ZrNiP2 (#129), r2SCAN-relaxed structure | r2SCAN + Boltzmann transport with a constant mean free path (remark: this method missed its lab check; a component's sign depends on the scattering that is assumed; the bands' parts of the mean Hall coefficient nearly cancel, so unequal scattering could change even its sign; so anisotropic that a polycrystal's value can lie far from the mean) | ordinary weak-field Hall coefficient at 295 K (negative if electron-like) (field along a) -1.59 ×10⁻¹⁰ m³/C | ordinary weak-field Hall coefficient at 295 K (negative if electron-like) (field along c) -4.03 ×10⁻¹⁰ m³/C | ordinary weak-field Hall coefficient at 295 K (negative if electron-like) (averaged over directions) -2.40 ×10⁻¹⁰ m³/C
Th3P4-type La3Se4, r2SCAN-relaxed structure | PBEsol + Boltzmann transport with a constant relaxation time (remark: the same calculation in r2SCAN missed its lab check on Hall coefficients for a constant mean free path; without dispersion, so weakly bound layers or chains may lie too far apart) | ordinary weak-field Hall coefficient at 295 K (negative if electron-like) -12.6 ×10⁻¹⁰ m³/C
V2B3 (Cmcm), r2SCAN structure, axes c < a < b | PBEsol + Boltzmann transport with a constant relaxation time (remark: the same calculation in r2SCAN missed its lab check on Hall coefficients for a constant mean free path; the mean Hall coefficient's sign depends on the scattering that is assumed) | ordinary weak-field Hall coefficient at 295 K (negative if electron-like) (field along a) -0.802 ×10⁻¹⁰ m³/C | ordinary weak-field Hall coefficient at 295 K (negative if electron-like) (field along b) -0.043 ×10⁻¹⁰ m³/C | ordinary weak-field Hall coefficient at 295 K (negative if electron-like) (field along c) -1.11 ×10⁻¹⁰ m³/C | ordinary weak-field Hall coefficient at 295 K (negative if electron-like) (averaged over directions) -0.651 ×10⁻¹⁰ m³/C
LaRhGe2 (#63), structure optimized with r2SCAN, axes chosen so that b > a > c | r2SCAN + spin-orbit coupling + Boltzmann transport with a constant relaxation time (remark: the same calculation in r2SCAN missed its lab check on Hall coefficients for a constant mean free path; a component's sign depends on the scattering that is assumed; so anisotropic that a polycrystal's value can lie far from the mean) | ordinary weak-field Hall coefficient at 295 K (negative if electron-like) (field along a) 3.93 ×10⁻¹⁰ m³/C | ordinary weak-field Hall coefficient at 295 K (negative if electron-like) (field along b) 0.155 ×10⁻¹⁰ m³/C | ordinary weak-field Hall coefficient at 295 K (negative if electron-like) (field along c) 1.92 ×10⁻¹⁰ m³/C | ordinary weak-field Hall coefficient at 295 K (negative if electron-like) (averaged over directions) 2.00 ×10⁻¹⁰ m³/C